| Crystal | Space group | Case | Method | Remark | Result |
|---|---|---|---|---|---|
| Ba2HfO6Zr | P4/mmm, No. 123 | - | PBE+D3(BJ) | - | volume 14.7 Å³/atom |
| CaSiTe3 | R3m, No. 160 | 2D sheet, thickness 1 layer | optB88-vdW | - | energy of formation -0.36 eV/atom |
| Ge5N8Si | I-4, No. 82 | - | DFT-PBE | - | static permittivity 11.6 |
| 1T-iron dichloride | - | 2D sheet, thickness 1 layer | rev-vdW-DF2 | - | density of states within about 0.2 eV of the Fermi level 0.805 states/eV per atom; spin polarisation near the Fermi level -100 %; largest spin moment on one atom 3.499 μB |
| BiSbSe2Te | R3m, No. 160 | 2D sheet, thickness 1 layer | rVV10 | - | mean electron mass 0.09 m_e |
| As2SbSc3Se3Te6 | - | 2D sheet | HSEsol | doubtful | electron affinity 5.31 eV |
| MnCoP | Pnma | - | WC | - | density of states within about 0.4 eV of the Fermi level 0.549 states/eV per atom; spin polarisation near the Fermi level -13.55 %; largest spin moment on one atom 2.551 μB |
| TiNbSi4 | Amm2 | (010) surface, 5.3 Å film | DFT-PBEsol | - | density of states within about 0.2 eV of the Fermi level 0.637 states/eV per atom |
| NbReSi4 | C2/m, No. 12 | (100) facet, film thickness 7.9 Å | DFT-PBEsol | doubtful: it includes the strain energy of another functional's geometry | surface energy 2.34 J/m2 |
| calcium metavanadate | C2/m, No. 12 | - | PET-MAD-S 1.6 (machine-learned potential) | - | volume 15.4 Å³/atom |
| Si2CN4 | Aea2 | (100) surface, 13.8 Å film | DFT-PBE | - | mean distance to the nearest neighbour 1.490 Å; distance between the film's outermost nuclei 12.29 Å; shortest distance between two atoms 1.201 Å |
| In2PSb | - | slab cut parallel to the (11-20) plane, ≈9-Å-thick layer, film plane {110} in the underlying cubic frame, outermost Sb exchanged for Bi | DFT-HSE06 | - | theoretical smallest direct gap 1.471 eV |
| rock-salt rubidium hydride | - | (110) facet, film thickness 8.4 Å | HSE06@PBE | - | ionization energy 3.88 eV |
| YAl3O6 | R3 | - | revPBE | - | theoretical widest gap near the Fermi level 5.133 eV; theoretical gap between filled and empty levels 5.133 eV |
| GeSb2Se2Te2 | R3m, No. 160 | 2D sheet, 2 monolayers | optB88-vdW | doubtful | work function 4.88 eV |
| GeSe4Sn | - | 2D sheet | DFT-r2SCAN | - | ionization energy 6.11 eV |